DFT results

compound  symmetry  system  functional  WF [eV]
Au2Ba3In4  C2/m  (20-1) face, top layer Au, then Ba  r²SCAN  2.64